First-principles data

r2SCAN+rVV10 gives the reaction SiH2(g) → SiH2* (addition to dangling bonds; the Si atom bridges the two sites) at two bonded surface atoms (bare C and bare C) on otherwise hydrogen-terminated diamond(110) (surface supercell of 1.07 nm²) (remark: not checked against measurements; a structure isn't fully relaxed; one of the step's bonds has already formed) an adsorption energy before reaction (negative if bound) of -2.28 eV.